At the DFT-PBEsol level, the (100) ordered Ga0.5Al0.5N surface (space group Pmn2_1) (9.4 Å film) shows a mean distance to the closest neighbouring atom of 1.861 Å, a geometric slab thickness excluding atomic radii of 7.962 Å and a shortest interatomic distance d_min of 1.790 Å.
At the DFT-r2SCAN level, the (110) surface of zinc-blende AlAs (space group F-43m) (12.0 Å film) shows a mean distance to the closest neighbouring atom of 2.436 Å, a geometric slab thickness excluding atomic radii of 10.47 Å and a shortest interatomic distance d_min of 2.417 Å.
According to DFT-PBE, the (001) monoclinic ZrO2 surface (space group P2_1/c) (10.6 Å film) has a mean distance to the closest neighbouring atom of 2.015 Å, a geometric slab thickness excluding atomic radii of 10.06 Å and a shortest interatomic distance d_min of 1.979 Å.
According to DFT-PBEsol, the (100) CuBiOTe surface (space group P4/nmm) (8.0 Å film) has a mean distance to the closest neighbouring atom of 2.329 Å, a geometric slab thickness excluding atomic radii of 6.167 Å and a shortest interatomic distance d_min of 2.117 Å.
According to DFT-PBEsol, the (11-20) KCaCO3F surface (space group P-6m2) (10.2 Å film) has a mean distance to the closest neighbouring atom of 1.764 Å, a geometric slab thickness excluding atomic radii of 9.642 Å and a shortest interatomic distance d_min of 1.265 Å.
At the DFT-PBE level, a (110) slab of gallite (CuGaS2) (9.5 Å film) shows a mean distance to the closest neighbouring atom of 2.279 Å, a geometric slab thickness excluding atomic radii of 8.308 Å and a shortest interatomic distance d_min of 2.218 Å.
According to DFT-PBE, the (001) surface of rock-salt LaTe (space group Fm-3m) (19.5 Å film) has a mean distance to the closest neighbouring atom of 3.192 Å, a geometric slab thickness excluding atomic radii of 16.69 Å and a shortest interatomic distance d_min of 3.101 Å.
According to DFT-PBE, the (11-20) In2CS surface (space group R3m) (3.8 Å film) has a mean distance to the closest neighbouring atom of 2.230 Å, a geometric slab thickness excluding atomic radii of 2.209 Å and a shortest interatomic distance d_min of 2.136 Å.